First-principles data

Crystal	Space group	Case	Theory	Remark	Result
As2S2O	C2	-	rev-vdW-DF2	doubtful	mean electron mass 0.40 m_e
(010)-oriented BaHOBr surface	Pnma	t$_{film}$ = 4.3 Å	r2SCAN+rVV10	-	electron affinity 1.91 eV
Fe$_2$NpSi$_2$	I4/mmm	-	LDA	-	volume 13.8 Å³/atom
Rh$_2$V$_3$	I4/mmm	-	WC	doubtful: it includes the strain energy of another functional's geometry	energy of formation -0.27 eV/atom
Na2LiCoH6	P-3m1	neutral Co-on-Li antisite, 60-atom cell	r2SCAN+rVV10	-	net spin moment of the cell 2 μB; largest spin moment on one atom 1.592 μB
AlTi$_2$C MAX phase	P6$_3$/mmc	point defect Cr$_\text{Al}$, 1 in every 8 substituted	PBEsol	-	substitution energy 2.44 eV
NbMo3S6Se2	Pm	Sb substituting for Se (next to 1 Mo and 2 Nb), 1 in 4	optB88-vdW	-	density of states within about 0.4 eV of the Fermi level 0.255 states/eV per atom
Ag$_4$LaMg$_5$	P4/mmm	-	PET-MAD-S 1.6 (machine-learned potential)	-	elastic constant C44 46.43 GPa; Poisson's ratio (Hill average) 0.287; longitudinal speed of sound in a polycrystal 3.926 km/s; transverse speed of sound in a polycrystal 2.147 km/s; elastic Debye temperature 261.9 K
InAl2Ga3PAs5	Cm	-	PBE0@PBE	-	theoretical band gap 2.05 eV
Sn$_2$Cu$_3$Pd$_3$	Pmm2	point defect Pd$_\text{Cu}$ (q = 0) (site 1 of 2), 32-atom cell, μ$_i$ = μ$_i$(pure element)	r2SCAN+SOC	doubtful: it includes the strain energy of another functional's geometry	defect formation energy -0.66 eV
scheelite HfGeO$_4$	-	point defect Ru$_\text{Hf}$, x_Ru = 25%	HSE06	-	lattice constant a 4.831 Å; lattice constant c 10.54 Å; mean distance from the doped site to its 8 nearest neighbours 2.202 Å; change in volume per atom -0.598 %
CrAsTe	Pca2$_1$	-	r2SCAN	doubtful	hole mass (harmonic mean over directions) 0.308 m_e
ZrCl$_2$I$_2$	C2/c	-	r2SCAN0	-	theoretical band gap 4.21 eV
MgCa$_2$S$_3$	Immm	-	HSE06	-	energy of formation -2.04 eV/atom
(101)-oriented Sn$_2$V surface	I4/mcm	t$_{film}$ = 6.2 Å	r2SCAN	-	surface energy 0.82 J/m2
NiPt$_3$Fe$_2$	P4/mmm	-	EAM (force field)	-	shear modulus (Hill average) 55.75 GPa; Young's modulus (Hill average) 153.8 GPa; elastic constant C11 313.3 GPa; elastic constant C12 148.6 GPa; elastic constant C13 195.2 GPa; elastic constant C33 223.0 GPa
Cu$_2$PdSc$_8$	C2/m	point defect V$_\text{Cu}$ (q = 0), 33 atoms/cell	vdW-DF3-opt2	-	density of states within about 0.4 eV of the Fermi level 1.115 states/eV per atom
AlCo$_8$Ti$_3$	Pmmm	-	r2SCAN	doubtful: it relaxed to a cell whose proportions differ from the given one's by over 8%	density of states within about 0.4 eV of the Fermi level 0.616 states/eV per atom; spin polarisation near the Fermi level -50.06 %; largest spin moment on one atom 1.661 μB
BiSn$_2$Ni$_3$	Cmcm	-	SevenNet-l3i5 (machine-learned potential)	-	energy of formation -0.16 eV/atom
clinopyroxene Ge2NaO6Sc(001) surface	-	5.3 Å film	r2SCAN+D3(BJ)-ATM	-	ionization energy 6.37 eV
InAgSr	P31m	point defect Li$_\text{Ag}$ (next to 3 In and 6 Sr), 1 in every 9 substituted	r2SCAN+SOC	doubtful: it includes the strain energy of another functional's geometry	substitution energy 0.36 eV
MoW$_4$Ta	P2$_1$/m	point defect Sc$_\text{Ta}$, 1 in every 4 substituted	HSE12	-	density of states within about 0.4 eV of the Fermi level 0.332 states/eV per atom
MgBaS$_2$O$_8$	R$\bar{3}$	point defect V$_\text{Ba}$ (q = 0), 48-atom cell, μ$_i$ = μ$_i$(pure element)	TM	doubtful: it includes the strain energy of another functional's geometry	defect formation energy 11.40 eV
(100)-oriented SnGa$_2$In surface	P4/nmm	t$_{film}$ = 9.8 Å	PBEsol	-	theoretical band gap 0.00 eV
SnSi2Ge3	Cmc21	(110) surface, 7.9 Å film, hydrogen-capped	HSE06	-	theoretical band gap 2.04 eV
(100)-oriented Bi$_5$Sn$_2$Sr$_4$ surface	P2/m	t$_{film}$ = 16.0 Å	MS0	-	theoretical band gap 0.00 eV
La6AuGa	C2/m	Ge substituting for Ga, 1 in 4	PBEsol	-	density of states within about 0.4 eV of the Fermi level 1.201 states/eV per atom
InZnHf$_4$C$_2$	P$\bar{6}$m2	-	PET-MAD-S 1.6 (machine-learned potential)	-	shear modulus (Hill average) 83.70 GPa; Young's modulus (Hill average) 204.3 GPa; elastic constant C11 265.9 GPa; elastic constant C12 58.23 GPa; elastic constant C13 56.89 GPa; elastic constant C33 224.8 GPa
Rh$_2$HfLa	P4/mmm	-	PBEsol	-	density of states within about 0.2 eV of the Fermi level 0.809 states/eV per atom; mean Fermi velocity 3.280 10⁵ m/s; shear modulus (Hill average) 32.57 GPa; Young's modulus (Hill average) 90.30 GPa; elastic constant C11 178.0 GPa; elastic constant C12 104.1 GPa
AgPd$_5$Si	P4/mmm	point defect Mg$_\text{Ag}$, 1 in every 4 substituted	PET-MAD-S 1.6 (machine-learned potential)	-	substitution energy -1.89 eV
Ni$_3$PtPdGeSi$_3$	Pm	-	LAK	doubtful: it includes the strain energy of another functional's geometry	energy of formation -0.25 eV/atom
Mg2Au9Zn	P4/mmm	neutral B interstitial, 24-atom cell	HSEsol	-	density of states within about 0.4 eV of the Fermi level 0.240 states/eV per atom